{"compound": "Mg17Ba2", "space_group": "R-3m, rhombohedral", "system": "neutral vacancy on the Ba sublattice, 38-atom supercell, Ba-rich conditions", "method": "r²SCAN", "energy of formation [eV]": 2.90}
{"compound": "SnGe9Si6", "space_group": "R3m", "system": "neutral Si vacancy (site 4 of 6), 48-atom cell, from the pure elements", "method": "HSE06", "remark": "doubtful: it includes the strain energy of another functional's geometry", "energy of formation [eV]": 1.72}
{"compound": "ReMo3S6Te2", "space_group": "Pmm2, orthorhombic", "system": "neutral native Te interstitial, 24-atom supercell, referenced to the pure elements", "method": "GAM", "remark": "doubtful: it includes the strain energy of another functional's geometry", "energy of formation [eV]": 3.48}
{"compound": "KRbBrI", "space_group": "P4/mmm, tetragonal", "system": "neutral vacancy on the Br sublattice, 32-atom supercell, referenced to the pure elements", "method": "MACE-MPA-0+D3(BJ) (machine-learned potential)", "energy of formation [eV]": 3.60}
{"compound": "ordered LaP0.8Sb0.2", "space_group": "C2/m, monoclinic", "system": "neutral vacancy on the P sublattice (site 1 of 2), 30-atom supercell, referenced to the pure elements", "method": "r²SCAN", "energy of formation [eV]": 3.49}
{"compound": "ordered AlP0.5As0.5", "space_group": "Pca21, orthorhombic", "system": "neutral vacancy on the P sublattice, 32-atom supercell, referenced to the pure elements", "method": "r²SCAN", "energy of formation [eV]": 3.32}
{"compound": "GaInSc3N5", "space_group": "R3m, rhombohedral", "system": "neutral vacancy on the Sc sublattice (site 2 of 3), 40-atom supercell, referenced to the pure elements", "method": "WC", "remark": "doubtful: it includes the strain energy of another functional's geometry", "energy of formation [eV]": 9.94}
{"compound": "ordered Zr0.875Ti0.125N", "space_group": "P4/mmm, tetragonal", "system": "neutral vacancy on the Zr sublattice (site 2 of 3), 32-atom supercell, referenced to the pure elements", "method": "LDA", "remark": "doubtful: it includes the strain energy of another functional's geometry", "energy of formation [eV]": 4.47}
{"compound": "ZrMg3", "space_group": "P4/mmm, tetragonal", "system": "neutral H interstitial, 32-atom supercell, Zr-rich conditions", "method": "vdW-DF-C09", "remark": "doubtful: it includes the strain energy of another functional's geometry", "energy of formation [eV]": -0.87}
{"compound": "Pd12NiSn3", "space_group": "P4/mmm", "system": "neutral Pd vacancy (site 1 of 5), 32-atom cell, from the pure elements", "method": "GGA-PBEsol", "energy of formation [eV]": 1.34}
{"compound": "MnY2S4", "space_group": "Cmc21, orthorhombic", "system": "neutral vacancy on the S sublattice (site 3 of 4), 28-atom supercell, referenced to the pure elements", "method": "LDA", "remark": "not the ground state; doubtful: it includes the strain energy of another functional's geometry", "energy of formation [eV]": 4.28}
{"compound": "Al7P3As3Sb", "space_group": "Imm2, orthorhombic", "system": "neutral vacancy on the P sublattice (site 1 of 3), 28-atom supercell, referenced to the pure elements", "method": "GGA-PBEsol", "energy of formation [eV]": 3.63}
{"compound": "ordered Hf0.5Ti1.5Ga", "space_group": "Pmc21, orthorhombic", "system": "neutral native Ti interstitial, 24-atom supercell, referenced to the pure elements", "method": "r2SCAN-L", "remark": "doubtful: it includes the strain energy of another functional's geometry", "energy of formation [eV]": 2.42}
{"compound": "YSO", "space_group": "Cmce", "system": "neutral Cu interstitial, 36-atom cell, from the pure elements", "method": "GGA-PBEsol", "remark": "doubtful: it relaxed to a cell whose proportions differ from the given one's by over 8%", "energy of formation [eV]": 3.20}
{"compound": "MgO", "space_group": "Ibam", "system": "neutral H interstitial, 48-atom cell, Mg-rich", "method": "LDA", "remark": "doubtful: it includes the strain energy of another functional's geometry", "energy of formation [eV]": 1.75}
{"compound": "Al4Ga3As7", "space_group": "Cm, monoclinic", "system": "neutral vacancy on the Al sublattice (site 1 of 4), 28-atom supercell, referenced to the pure elements", "method": "r²SCAN", "energy of formation [eV]": 4.38}
{"compound": "Ni3MnMg2", "space_group": "P63/mmc, hexagonal", "system": "neutral Mn-on-Ni antisite defect, 36-atom supercell, referenced to the pure elements", "method": "PET-OMat-S (machine-learned potential)", "energy of formation [eV]": 0.91}
{"compound": "Zr4InC2Se", "space_group": "P-6m2", "system": "neutral Zr vacancy (site 1 of 2), 32-atom cell, from the pure elements", "method": "HSE06", "remark": "doubtful: it includes the strain energy of another functional's geometry", "energy of formation [eV]": 4.95}
{"compound": "Pd4ZrMg3", "space_group": "P4/mmm, tetragonal", "system": "neutral Pd-on-Mg antisite defect (8-fold site), 32-atom supercell, referenced to the pure elements", "method": "PET-MAD-S 1.6 (machine-learned potential)", "energy of formation [eV]": 0.83}
{"compound": "In7Rh4Y3", "space_group": "P-1, triclinic", "system": "neutral Rh-on-In antisite defect (site 2 of 4), 28-atom supercell, referenced to the pure elements", "method": "r²SCAN", "energy of formation [eV]": 0.51}
{"compound": "PtLa6Se3S2", "space_group": "P-1, triclinic", "system": "neutral vacancy on the Se sublattice (site 2 of 2), 36-atom supercell, referenced to the pure elements", "method": "GGA-PBEsol", "energy of formation [eV]": 4.70}
{"compound": "FeRuSr4O8", "space_group": "Cmmm, orthorhombic", "system": "neutral vacancy on the O sublattice (next to 1 Fe), 28-atom supercell, referenced to the pure elements", "method": "OFR2", "remark": "doubtful: it includes the strain energy of another functional's geometry", "energy of formation [eV]": 3.10}
{"compound": "ordered ZnS0.125Se0.875", "space_group": "Cm, monoclinic", "system": "neutral vacancy on the Se sublattice (site 3 of 5), 32-atom supercell, referenced to the pure elements", "method": "r²SCAN", "energy of formation [eV]": 3.94}
{"compound": "Co7V", "space_group": "Fm-3m, cubic", "system": "neutral vacancy on the Co sublattice (next to 10 Co and 2 V), 32-atom supercell, Co-rich conditions", "method": "MACE-MPA-0 (machine-learned potential)", "energy of formation [eV]": 1.88}
{"compound": "Sc5RuPd4", "space_group": "P4/mmm", "system": "neutral Sc-on-Ru antisite, 40-atom cell, from the pure elements", "method": "GGA-PBEsol", "remark": "doubtful", "energy of formation [eV]": 2.32}
{"compound": "MnSrCs2Br6", "space_group": "P-3m1, trigonal", "system": "neutral Li interstitial, 30-atom supercell, referenced to the pure elements", "method": "r2SCAN+rVV10", "remark": "doubtful: it includes the strain energy of another functional's geometry", "energy of formation [eV]": 0.46}
{"compound": "ordered Ta0.0625Nb0.9375", "space_group": "Cmmm, orthorhombic", "system": "neutral vacancy on the Nb sublattice (site 5 of 7), 32-atom supercell, Nb-rich conditions", "method": "MACE-MPA-0 (machine-learned potential)", "remark": "doubtful: it relaxed to a cell whose proportions differ from the given one's by over 8%", "energy of formation [eV]": 2.69}
{"compound": "IrNb2Ta", "space_group": "P42/mmc, tetragonal", "system": "neutral N interstitial, 32-atom supercell, referenced to the pure elements", "method": "HSE06", "remark": "doubtful: it includes the strain energy of another functional's geometry", "energy of formation [eV]": 0.58}
{"compound": "AuPd3La2Sb4", "space_group": "P-4m2, tetragonal", "system": "neutral Au-on-La antisite defect, 30-atom supercell, referenced to the pure elements", "method": "r2SCAN+SOC", "remark": "doubtful: it includes the strain energy of another functional's geometry", "energy of formation [eV]": 4.67}
{"compound": "Co12MoNb2Ta", "space_group": "I4mm, tetragonal", "system": "neutral vacancy on the Nb sublattice (site 2 of 2), 32-atom supercell, referenced to the pure elements", "method": "r²SCAN", "remark": "doubtful: the cells may be in different spin or electronic states, so their differences needn't come from the stated change", "energy of formation [eV]": 1.82}
{"compound": "Ga3RuMg2", "space_group": "R-3m, rhombohedral", "system": "neutral vacancy on the Mg sublattice, 24-atom supercell, referenced to the pure elements", "method": "TPSS", "remark": "doubtful: it includes the strain energy of another functional's geometry", "energy of formation [eV]": 1.53}
{"compound": "ZnCu6Pt", "space_group": "P4/mmm, tetragonal", "system": "neutral Zn-on-Cu antisite defect (site 1 of 2), 32-atom supercell, referenced to the pure elements", "method": "GGA-PBEsol", "energy of formation [eV]": -0.29}